Calculated properties

Q: What does r2SCAN+rVV10 give for a zero-bias junction of w-Ga$_{0.67}$Sc$_{0.33}$N(0001) with Rh-terminated RhAl(001) on both sides (t = 8 cation planes, ordered alloy with the scarcer cation in zigzag chains, RhAl (CsCl structure) with in-plane lattice set to the film's, abrupt interfaces, single ferroelectric domain, plane index counted from the interface P is directed away from) (remark: not checked against measurements)?
A: The average atoms-in-molecules (AIM) charge per cation in cation layer 7 is 1.69 e and the average atoms-in-molecules (AIM) charge per cation in cation layer 8 is 1.48 e.

Task: estimate the RPBE//rev-vdW-DF2 result for the reaction Ru(CH2CHCHCH2)(PhEt)* → Ru(CH2CHCCH2)(PhEt)* + H* on Ru(10-15) precovered with 5.9 NH per nm² (1.69 nm² cell, PhEt: ethylbenzene) (remark: the layer rearranges into a higher form than its reference, and a lower one may exist; the search may have missed a lower arrangement of the layer; the reactant is unbound in this method, so this means little).
Answer: activation barrier relative to the adsorbed reactant 1.75 eV

Q: What does r2SCAN+rVV10 with HSE06 band edges give for an interstitial Ag atom in ordered In$_{0.75}$Al$_{0.25}$As [P-43m] (chemically ordered alloy) (remark: a lower state may be missing)?
A: The highest thermodynamically stable charge state is 1 e and the q$_{min}$ (lowest stable charge state) is 0.00 e.

Q: What does r2SCAN+rVV10 give for the reaction GeCl2(g) → GeCl2* (addition to dangling bonds; the Ge atom bridges the two sites) at the two atoms of one dimer (bare Ge and bare Ge) on otherwise Cl-saturated Ge(001)(2×1) (slab model with a 2.56 nm² lateral cell) (remark: this method missed its lab check on barriers; no saddle was found; the barrier from the intact adsorbed state is unknown)?
A: The reaction barrier referenced to the starting point of the path is 0.00 eV.

Q: What does r²SCAN give for an In atom (bonded to 5 O; 3.96 Å from the defect) at an O vacancy (charge 0; the missing O was bonded to 1 In, 1 Ga and 2 Zn; nearest metals Ga at 1.4 Å, Zn at 1.6 Å, Zn at 1.7 Å, In at 2.7 Å and Zn at 3.3 Å) in a-InGaZnO (In:Ga:Zn = 5:1:6) (remark: such values missed their lab check, which had only other elements; a learned potential made the glass)?
A: The QCC C_Q for In-115 is -263 MHz and the η$_Q$ is 0.66.

Q: What does PBEsol ΔSCF on HSE06 geometries give for an O atom (bonded to 2 Si at 1.60 Å with an angle of 157°; 3.0 Å into the amorphous SiO2 from the SiO2/HfO2 interface nearest the channel's upper face) in a stack of HfO$_2$/SiO$_2$ gate stack on Si$_{0.5}$Ge$_{0.5}$(001) biaxially strained to Si (remark: atoms' shifts narrowly missed their lab check; one small model of the interface; the alloy is an ordered stand-in)?
A: The O 1s XPS chemical shift referenced to the mean line in the interior of the amorphous SiO$_2$ above the channel is -0.06 eV, the O 1s initial-state shift with respect to the average binding energy in the interior of the amorphous SiO$_2$ on top of the channel is -0.18 eV and the O 1s CLS, final-state part (ref. mean line inside a-SiO$_2$ on top channel face) is 0.12 eV.

Task: estimate the r²SCAN result for a Ga atom (bonded to 5 O; 2.91 Å from the defect) at interstitial H (charge -1; as a hydroxyl; nearest metals Zn at 2.5 Å, Zn at 2.5 Å, Ga at 2.6 Å, Ga at 2.6 Å and Ga at 2.9 Å) in amorphous In-Ga-Zn oxide (In:Ga:Zn = 1:2:1) (remark: such values missed their lab check; a learned potential made the glass; metals trap two of the electrons, and in HSE06 such forms are almost never as stable as charge +1; includes a lasting rearrangement of the glass).
Answer: NQCC C_Q for Ga-71 20.2 MHz and η$_Q$ 0.54

Task: estimate the r2SCAN molecular dynamics result for one impact of a neutral 25 eV Kr atom on initially clean buckled-dimer Si(100)-p(2×2) with 13.5 F atoms added per nm² (normally incident, aim offset 0.1 Å from the highest Si atom, line passing F (0.8 Å above the top) at 1.30 Å and F (0.6 Å above the top) at 1.50 Å, slab 0 K, depth origin at the host's highest atom, increasing downward, negative above) (remark: one trajectory, not a mean).
Answer: increase in potential energy at t = 337.8 fs 12.31 eV and increase in potential energy at t = 547.8 fs 9.63 eV